{"compound": "gas-phase ion-pair formation e⁻ + GaEtCl → GaEt⁺ + Cl⁻ + e⁻", "method": "ωB97M-V//ωB97X-D3(BJ)", "remark": "not checked against measurements", "0 K thermochemical limit for the reaction [eV]": 6.78}
{"compound": "4H-SiC", "system": "cobalt at an interstitial site (Co_i), 4H polytype, charge +1, spin 1, about C3v symmetry, nucleus: Si with 4 C at 1.86 to 1.93 Å and 1 Co at 2.52 Å, 2.52 Å from the atom with the most spin, mean of 3 alike", "method": "PBEsol on HSE06 geometries", "remark": "the isotropic part lacks core polarization", "isotropic HFCC of ²⁹Si [MHz]": -7.82, "b(²⁹Si) (A∥ = a + 2b) [MHz]": -0.81}
{"compound": "As⁻ + S dissociation channel of gas-phase AsS⁻", "method": "ωB97M-V//ωB97X-D3(BJ)", "remark": "not checked against measurements", "dissociation energy D_0 [eV]": 4.79}
{"compound": "gas-phase dissociative ionization e⁻ + Cu(OEt) → Cu + OEt⁺ (rearranged) + 2 e⁻", "method": "PBE0-D3(BJ)//ωB97X-D3(BJ)", "remark": "not checked against measurements", "0 K thermochemical limit for the reaction [eV]": 8.66}
{"compound": "O interstitial in amorphous InGaZnO4", "system": "at a site where it rests at charge 0 as a peroxide ion, with O bonded to Ga at 2.00 Å, Zn at 2.28 Å, and O bonded to Ga at 1.93 Å, Zn at 2.14 Å, In at 2.43 Å", "method": "HISS", "remark": "a learned potential made the glass; not checked against measurements, and a related check on crystals missed; one site in one model; includes a lasting rearrangement of the glass", "E_CBM - E(0/-2) [eV]": 1.18, "E(0/-2) - E_VBM [eV]": 2.07}
{"compound": "CH2C(CH)CH2* on the N-terminated ε-TaN(10-11) surface", "method": "rev-vdW-DF2", "adsorbate net charge from Bader charge analysis [e]": -1.27, "adsorbate-induced work function change, one adsorbate per 1.12 nm² [eV]": 0.02, "top harmonic vibrational frequency of the adsorbed species [cm-1]": 3099}
{"compound": "Ti-alloyed polar Pca2₁ ZrO2 with Ti on 6.25% of cation sites", "system": "(111) film at +2% biaxial strain, one quasi-random Zr30Ti2O64 cell, uniform polarization reversal with the polar and spacer layers swapping roles", "method": "DFT-PBEsol", "remark": "not checked against measurements", "ferroelectric switching energy barrier [meV per formula unit]": 21.3, "ΔE between final and initial polarization states, E_final − E_initial, with dopants kept on their original sites [meV per formula unit]": 0.0, "spontaneous polarisation along c, taken as half the switched charge [μC/cm2]": 44.5}
{"compound": "monoclinic HfO2", "system": "arsenic substitutional on oxygen (AsO), charge +2, spin 1/2, on the O site with 3 Hf at a mean 2.08 Å, about C1 symmetry, nucleus: Hf with 6 O at 2.04 to 2.19 Å and 1 As at 2.56 Å, 2.56 Å from the atom with the most spin", "method": "DD-PBE0 on HSE06 geometries", "remark": "this charge is never the stable one", "Voronoi spin population of the atom [electrons]": 0.052}
{"compound": "reaction Ir(acac)3* → Ir(CH3C(O)CC(CH3)O)(acac)2* + H* on Ir(111) precovered with 3.7 NH per nm²", "system": "1.61 nm² cell, acac: acetylacetonate", "method": "harmonic transition-state theory on optB88-vdW//rev-vdW-DF2", "remark": "the same calculation in rev-vdW-DF2 missed its lab check on clean surfaces' barriers; the layer rearranges into a higher form than its reference, and a lower one may exist; the search may have missed a lower arrangement of the layer; may be too fast, as any rise to the separated fragments isn't counted", "log10 of the rate constant of the forward reaction in s⁻¹ at 200 °C": 1.9, "log10 of the rate constant of the forward reaction in s⁻¹ at 300 °C": 3.2, "log10 of the rate constant of the forward reaction in s⁻¹ at 400 °C": 4.2}
{"compound": "dissociation of SeO2F2 into SeO2F and F in the gas phase", "method": "CCSD(T)//ωB97X-D3(BJ)", "remark": "not checked against measurements", "0 K bond dissociation energy [eV]": 3.51}
{"compound": "bare rutile TiO2(110)", "system": "ordered monolayer of the thiol C18H38S (R-SH → RS* + H*, R = octadecyl, H* on a surface anion), 3.49 molecules per nm², 2 per cell", "method": "rev-vdW-DF2", "remark": "this kind of calculation missed its lab check; sensitive to the slab's thickness; protons moved, so the layer isn't quite the equation's product", "film thickness from the topmost atom of the uncoated substrate to the topmost atom of the monolayer, ignoring hydrogen [Å]": 14.7}
{"compound": "Si-O bond-breaking step in wet etching of Ti silicate by aqueous HF (cluster model Si(OH)3-OTi(OH)3)", "system": "3 further explicit waters, etchant at 1 mol/L, associative path", "method": "r2SCAN-D4/SMD//B3LYP-D4", "remark": "this method missed its lab check; the metal has fewer neighbors than in many solids, so may react far more easily than its film; the metal may hold too few waters; forms with a further bridge, which can be much lower, were left out", "ΔG‡(25 °C, largest rise from reactants or any earlier minimum) [kJ/mol]": 39.9, "log10 k (Eyring, per bond, k in s⁻¹, 25 °C, 1 M etchant)": 5.8}
{"compound": "wurtzite AlN with 16.7% Be and 16.7% Hf on the cation sublattice", "system": "stress-free, one quasi-random Al32Be8Hf8N48 cell, single domain", "method": "DFT-r2SCAN", "remark": "not checked against measurements", "e33 [C/m2]": 2.42, "e31 [C/m2]": -0.46, "e15 [C/m2]": -0.09, "clamped-film piezoelectric coefficient e31,f [C/m2]": -1.62}
{"compound": "clean Ru(0001) surface", "system": "reaction HfI4 → HfI3* + I* at a full inhibitor layer of pyridine (bound by pyridine → pyridine*; 2.5 per nm²), less one molecule per cell,, 1.57 nm² cell", "method": "r2SCAN+rVV10", "remark": "not checked against measurements; other bonds change too; the inhibitors move aside, over an unknown barrier", "TS energy relative to separated reactants [eV]": -3.86, "activation energy Ea referenced to the adsorbed state [eV]": 0.18, "shift of the transition-state energy by the inhibitor, inhibited less uninhibited surface, each at its best site [eV]": 1.72, "ΔE, separated reactants → adsorbed products [eV]": -3.97}
{"compound": "the reaction RuH2(PF3)3* → RuH(PF3)3* + H* on Al-terminated RuAl(100)", "method": "harmonic transition-state theory on rev-vdW-DF2", "remark": "this method missed its lab check on barriers", "log10 of the rate constant of the forward reaction in s⁻¹ at 200 °C": 11.2, "log10 of the rate constant of the forward reaction in s⁻¹ at 300 °C": 11.5, "log10 of the rate constant of the forward reaction in s⁻¹ at 400 °C": 11.7, "300 °C reverse rate constant per site at unit coverages, log10(k/s⁻¹)": 4.4}
{"compound": "AuAl2", "space_group": "Fm-3m", "system": "off-center O on Au's site", "method": "PBEsol + defect scattering theory", "remark": "not checked against measurements; spin-orbit coupling would change it", "residual resistivity increase per at.% of defects, dilute limit [μΩ cm per at.%]": 14.8}
{"compound": "rutile TiO2 supercell (8 formula units) with 1 Sn substituting for Ti", "system": "(110) film at 0% biaxial strain, space group C2/m", "method": "HSE06 on r2SCAN+rVV10 geometries", "remark": "not checked against measurements", "computed Eg [eV]": 3.53}
{"compound": "am-Ga2O3", "system": "O atom (neighbours Ga at 1.76 Å (which has 4 O), Ga at 1.84 Å (4 O), Ga at 2.31 Å (5 O); 2.77 Å from the defect) at an O vacancy (charge +2; the missing O was bonded to 3 Ga; nearest metals Ga at 2.1 Å, Ga at 2.4 Å, Ga at 3.0 Å, Ga at 3.2 Å and Ga at 3.5 Å)", "method": "r2SCAN with a full core hole", "remark": "such values missed their lab check; a learned potential made the glass; the structure isn't a minimum in HSE06; includes a lasting rearrangement of the glass", "O K-edge XAS onset shift vs. the same atom in the defect-free structure [eV]": -0.05, "O K-edge NEXAFS centroid shift referenced to the same atom without the defect [eV]": 0.14}
{"compound": "rutile GeO2", "space_group": "P42/mnm", "system": "nitrogen-vacancy pair (NO–VO), charge +1", "method": "DFT-r2SCAN", "remark": "such values missed their lab check", "Ge 2p binding-energy shift from the defect-free crystal in the initial-state approximation (average of 2 atoms 1.6 Å from the defect center) [eV]": 0.36, "O 1s binding-energy shift from the defect-free crystal in the initial-state approximation (average of 4 atoms 2.4 Å from the defect center) [eV]": 0.30, "initial-state Ge 2p core-level shift ΔEB with respect to the perfect crystal for the atom at 3.1 Å from the defect centre [eV]": 0.11, "O 1s binding-energy shift from the defect-free crystal in the initial-state approximation (average of 2 atoms 3.3 Å from the defect center) [eV]": 0.54, "initial-state Ge 2p core-level shift ΔEB with respect to the perfect crystal for the atom at 3.3 Å from the defect centre [eV]": 0.70, "O 1s binding-energy shift from the defect-free crystal in the initial-state approximation (average of 4 atoms 3.5 Å from the defect center) [eV]": 0.69}
{"compound": "Cl-terminated Si(001)-(2×1)", "system": "reaction SiCl2(g) + Cl* → SiCl3* (insertion in a surface bond) at a surface Ge atom next to Si, 2.36 nm² cell", "method": "transition-state theory on r2SCAN+rVV10", "remark": "not checked against measurements", "log10 of the rate in s⁻¹ per unoccupied site for gas-phase reactant at 1 Torr crossing the barrier at 400 °C": 1.4, "log10 of the rate in s⁻¹ per unoccupied site for gas-phase reactant at 1 Torr crossing the barrier at 600 °C": 1.4, "log10 of the rate in s⁻¹ per unoccupied site for gas-phase reactant at 1 Torr crossing the barrier at 800 °C": 1.5, "log10 of the rate in s⁻¹ per unoccupied site for gas-phase reactant at 1 Torr crossing the barrier at 1000 °C": 1.5, "base-10 logarithm of the rate constant (s⁻¹) at 400 °C, with the adsorbed state as the initial state": 10.2, "base-10 logarithm of the rate constant (s⁻¹) at 600 °C, with the adsorbed state as the initial state": 10.6}
{"compound": "bare Co(0001) surface", "system": "ordered monolayer of the alkyne C6H10 (R-C≡CH → RCC* + ½ H2, R = butyl), 5.44 molecules per nm², 2 per cell", "method": "rev-vdW-DF2", "remark": "not checked against measurements", "monolayer formation energy per molecule from the uncoated substrate and the vapor (negative values favorable) [eV]": -2.20, "grafting energy per unit area from the vapour onto the ungrafted surface (negative = favourable) [eV/nm²]": -12.0, "work function of the unfunctionalized surface [eV]": 5.23}
{"compound": "alpha-quartz SiO2", "space_group": "P3221", "system": "As on Si's site next to N on O's site, in its lowest form at each charge", "method": "DFT-HSE06", "remark": "the supercell may bias an open shell's anisotropy; not checked against measurements", "ΔE^f (q = +1, EF = Ev, hydrostatic, ΔV/V0 = -1.5%) [meV]": -17, "ΔE^f (q = +1, EF = Ev, hydrostatic, ΔV/V0 = +1.5%) [meV]": 23, "formation enthalpy change of the defect in charge state +1 with -2% equibiaxial strain in the (001) plane, Fermi energy at the valence-band edge [meV]": -53, "formation enthalpy change of the defect in charge state +1 with +2% equibiaxial strain in the (001) plane, Fermi energy at the valence-band edge [meV]": 82, "ΔE_form (-1% strain, uniaxial stress ∥ [100], q = +1, EF at VBM, most stable orientation) [meV]": -26, "ΔE_form (+1% strain, uniaxial stress ∥ [100], q = +1, EF at VBM, most stable orientation) [meV]": 19}
{"compound": "CuAu-ordered Ga0.5Al0.5As", "system": "titanium substitutional on gallium (TiGa), an ordered alloy", "method": "G0W0@r2SCAN + r2SCAN relaxation energies", "remark": "less sure for a partly filled d or f shell; not converged with the cell's size; not checked against measurements", "E(+1/0) - E_VBM [eV]": 0.95}
{"compound": "amorphous indium gallium zinc oxide with an atomic ratio of In:Ga:Zn = 1:4:1", "system": "O atom (bonded to 3 Ga; to 3 Ga and 1 Zn without the defect; 3.07 Å from the defect) at an O vacancy (charge +2; the missing O was bonded to 1 In and 2 Ga; nearest metals Ga at 2.4 Å, In at 2.5 Å, Ga at 2.9 Å, Ga at 2.9 Å and Ga at 3.3 Å)", "method": "DFT-r2SCAN", "remark": "such values missed their lab check; a learned potential made the glass", "oxygen-17 quadrupolar coupling C_Q [MHz]": 4.74, "electric field gradient asymmetry parameter": 0.69}
{"compound": "amorphous Ga-Zn-O with Ga:Zn = 1:2", "system": "O atom (bonded to 4 Zn; to 1 Ga and 3 Zn without the defect; 2.36 Å from the defect) at an O vacancy holding one H (charge -1; as H on metal; the missing O was bonded to 1 Ga and 3 Zn; nearest metals Zn at 1.5 Å, Zn at 1.6 Å, Zn at 1.8 Å, Zn at 2.0 Å and Zn at 3.3 Å)", "method": "HSE06 on r2SCAN geometries", "remark": "such values missed their lab check; a learned potential made the glass; metals trap two of the electrons, and in HSE06 such forms are almost never as stable as charge +1", "oxygen-17 quadrupolar coupling C_Q [MHz]": -1.66}
{"compound": "near-interface N dangling-bond defect (N bonded to two Si) with additional H in Si4O5N2/Si(001)", "system": "3.7 Å into the amorphous Si4O5N2 from interface 2", "method": "DFT-r2SCAN", "remark": "one site in one model; shallow levels aren't counted; a lower structure may be missing", "q for all EF within the Si band gap [e]": 0.00}
{"compound": "wurtzite AlN", "space_group": "P63mc", "method": "DFT-r2SCAN", "on-site spring constant k_min of aluminum in the most compliant direction [eV/Å²]": 20.8, "on-site force constant of Al along the intermediate principal axis [eV/Å²]": 23.0, "on-site spring constant k_max of aluminum in the direction of greatest stiffness [eV/Å²]": 23.0}
{"compound": "vacancy-compensated La-doped Pca2₁ ZrO2, La on 12.5% of cation sites and vacancies on 3.12% of O sites", "system": "(001) film at +2% biaxial strain, one quasi-random Zr28La4O62 cell", "method": "DFT-PBEsol", "remark": "not checked against measurements; the polar phase is strongly distorted", "a-axis length [Å]": 5.362, "unit-cell edge b [Å]": 5.230, "unit-cell dimension along the c axis [Å]": 5.120}
{"compound": "aqueous cleavage of the Si-Si bond of SiH2(OH)-SiH2CH3 (a cluster model of carbon-doped silicon) by HF", "system": "3 further explicit waters, etchant at 1 mol/L, associative path", "method": "PBE0-D3(BJ)/SMD//B3LYP-D4", "remark": "this method missed its lab check; the change with temperature is unreliable", "log10 k (Eyring, per bond, k in s⁻¹, 80 °C, 1 M etchant)": -3.7}
{"compound": "β-Si3N4", "system": "silicon self-interstitial (Si_i), charge +3, Cs symmetry, atom: the defect's Si, with 3 N and 1 Si as neighbours", "method": "DFT-r2SCAN", "remark": "further local modes may be missing", "single-atom spring constant k_max along the stiffest direction with all other atoms clamped [eV/Å²]": 24.5, "on-site force constant along the intermediate principal axis (all other atoms fixed) [eV/Å²]": 18.1, "on-site IFC (softest axis, other atoms fixed) [eV/Å²]": 9.88}
{"compound": "clean W(100) surface", "system": "one impact of a neutral 8 eV He atom, incident along the normal, on a line that passes 1.45 Å from W at the top and 1.35 Å from W 1.5 Å below the top, slab at 0 K, depths below the host's highest atom, negative above it", "method": "r2SCAN molecular dynamics", "remark": "one trajectory, not a mean", "depth coordinate of the projectile at time 0.7 fs [Å]": -3.17, "depth coordinate of the projectile at time 4 fs [Å]": -2.52, "depth coordinate of the projectile at time 7.3 fs [Å]": -1.87, "depth coordinate of the projectile at time 10.8 fs [Å]": -1.22, "depth coordinate of the projectile at time 14.5 fs [Å]": -0.58, "depth coordinate of the projectile at time 15.3 fs [Å]": -0.46}
{"compound": "amorphous Si36N22C28H54 (SiCN:H, [H] = 39 at.%)", "system": "reaction Si-N + NH3 → Si-NH2 + H-N of one molecule with one Si-N bond, at one 1.72 Å bond picked as typical, with the attacked Si bonded to 3 N and 1 C, and the leaving N to 1 H and 2 Si at angles of 118° and 128° to the bond, with the molecule beside it, before it reacts", "method": "r2SCAN+rVV10", "remark": "the glass is a bond-switching model", "r(Si_attacked–N_leaving) [Å]": 1.72, "separation between the Si under attack and the incoming molecule's N [Å]": 5.24, "N(molecule)–H(transferred) distance [Å]": 1.02, "distance between the leaving N and the transferred H [Å]": 3.68}